DFT results

[r2SCAN+rVV10] Li2CdSnSe4 (I-42m): density = 4.54 g/cm³, energy above competing phases = -18 meV/atom, cohesive energy = 3.27 eV/atom [lab value: Li2CdSnSe4 (orthorhombic): density = 4.511 g/cm³ (calculated from X-ray cell)]
[r2SCAN+rVV10] ordered Hg₀.₈Zn₀.₂Se (R3m): density = 7.58 g/cm³, energy above competing phases = 39 meV/atom, cohesive energy = 2.13 eV/atom
[r²SCAN] Cr2AlC MAX phase (P63/mmc): density = 5.27 g/cm³, cohesive energy = 4.68 eV/atom, states at Fermi level = 0.435 per eV per atom [lab value: density = 5.17 g/cm³ (polycrystal, dense hot-pressed sample)]
[r2SCAN+rVV10] SrAu3Si2 (Cmcm): density = 10.57 g/cm³, energy above competing phases = 16 meV/atom, cohesive energy = 4.31 eV/atom, states at Fermi level = 0.25 per eV per atom
[r2SCAN+rVV10] GeAs₂Se₄ (R3̄m): density = 5.63 g/cm³, energy above competing phases = 73 meV/atom, cohesive energy = 3.12 eV/atom
[r²SCAN] Ti₂WIn (P4/mmm): density = 9.41 g/cm³, energy above competing phases = -32 meV/atom, cohesive energy = 5.15 eV/atom, states at Fermi level = 0.60 per eV per atom
[r2SCAN+rVV10] monoclinic gallium(III) sulfide (Cc): density = 3.65 g/cm³, energy above competing phases = -36 meV/atom, cohesive energy = 3.87 eV/atom [lab value: density = 3.7 g/cm³, cohesive energy = 3.92 eV per atom (heats of formation)]
[r2SCAN+rVV10] thortveitite (scandium disilicate): density = 3.41 g/cm³, energy above competing phases = -34 meV/atom, cohesive energy = 6.95 eV/atom [lab value: density = 3.39 g/cm³]
[r²SCAN] CaZn₂In (P6₃/mmc): density = 5.51 g/cm³, energy above competing phases = 214 meV/atom, cohesive energy = 2.04 eV/atom, states at Fermi level = 0.26 per eV per atom
[HSE06+D3] ordered CuTe₀.₅Se₁.₅ (P2₁): density = 7.04 g/cm³, energy above competing phases = 22 meV/atom
[r²SCAN] CaGa₁₀O₁₆ (R3m): density = 5.65 g/cm³, energy above competing phases = 49 meV/atom, cohesive energy = 4.91 eV/atom
[r²SCAN] La₂Ru (R3̄m), spin-paired calculation: density = 6.73 g/cm³, cohesive energy = 4.98 eV/atom, states at Fermi level = 0.489 per eV per atom
[r²SCAN] triclinic bismuth tantalate: density = 9.22 g/cm³, energy above competing phases = 9 meV/atom, cohesive energy = 6.02 eV/atom [lab value: BiTaO4 (phase not stated): density = 9.149 g/cm³ (from XRD lattice parameters)]
[r2SCAN+rVV10] PbGe₂I₆ (P3̄1m): density = 5.41 g/cm³, energy above competing phases = 9 meV/atom, cohesive energy = 2.66 eV/atom
[r2SCAN+rVV10] MoTeSe (P3̄m1): density = 7.23 g/cm³, energy above competing phases = 30 meV/atom, cohesive energy = 4.21 eV/atom
[r2SCAN+rVV10] KPtIn₃ (Pnma): density = 7.66 g/cm³, energy above competing phases = 35 meV/atom, cohesive energy = 3.40 eV/atom, states at Fermi level = 0.35 per eV per atom
[r²SCAN] Sc₂MgCu₃ (P3̄m1): density = 5.16 g/cm³, energy above competing phases = 11 meV/atom, cohesive energy = 3.79 eV/atom, states at Fermi level = 0.60 per eV per atom
[r²SCAN] Ca2Pt7AlAs3 (I-4m2): density = 12.10 g/cm³, cohesive energy = 5.17 eV/atom, states at Fermi level = 0.31 per eV per atom
[r²SCAN] Ba7In2Se6F8 (C2/m): density = 5.41 g/cm³, energy above competing phases = -1 meV/atom, cohesive energy = 4.78 eV/atom
[r2SCAN+rVV10] Si2Se (P2/c): density = 3.36 g/cm³, energy above competing phases = 109 meV/atom, cohesive energy = 4.26 eV/atom
[r²SCAN] TaNb2Be2 (P4/mbm): density = 8.99 g/cm³, energy above competing phases = -6 meV/atom, cohesive energy = 5.86 eV/atom, states at Fermi level = 0.84 per eV per atom
[r2SCAN+rVV10] Rb₄SnCl₆ (R3̄c): density = 3.14 g/cm³, energy above competing phases = 16 meV/atom, cohesive energy = 3.34 eV/atom
[r²SCAN] Nd2Rh4In3 (C2/m): density = 9.49 g/cm³, energy above competing phases = 84 meV/atom, states at Fermi level = 0.42 per eV per atom
[r2SCAN+rVV10] Mg5CdS6 (C2/m): density = 3.28 g/cm³, energy above competing phases = 19 meV/atom, cohesive energy = 3.93 eV/atom
[r²SCAN] TaVO₅ (Pnma): density = 4.50 g/cm³, energy above competing phases = -37 meV/atom, cohesive energy = 6.67 eV/atom
[r2SCAN+U+rVV10] CuFeO₃ (R3̄): density = 5.73 g/cm³, energy above competing phases = 75 meV/atom
[r2SCAN+rVV10] rock-salt sodium fluoride: density = 2.92 g/cm³, energy above competing phases = -625 meV/atom, cohesive energy = 3.99 eV/atom [lab value: density = 2.79 g/cm³ (293 K), cohesive energy = 3.96 eV per atom (NaCl type)]
[PBEsol] Cd7Ga (P-6m2): density = 8.63 g/cm³, energy above competing phases = 31 meV/atom, states at Fermi level = 0.35 per eV per atom
[r2SCAN+rVV10] Cs₂SiSe₄ (C2/m): density = 4.13 g/cm³, energy above competing phases = -26 meV/atom, cohesive energy = 3.49 eV/atom
[r²SCAN] Mn₆Fe₇ (R3̄m): density = 7.15 g/cm³, energy above competing phases = 34 meV/atom, cohesive energy = 3.97 eV/atom, states at Fermi level = 0.52 per eV per atom
[r2SCAN+U] Ba16Sc7TiMo8O48 (Fmm2): density = 6.19 g/cm³, energy above competing phases = 0 meV/atom
[r2SCAN+rVV10] PrIr₂Zn₄ (P4₂/mnm): density = 11.09 g/cm³, energy above competing phases = 51 meV/atom, states at Fermi level = 0.38 per eV per atom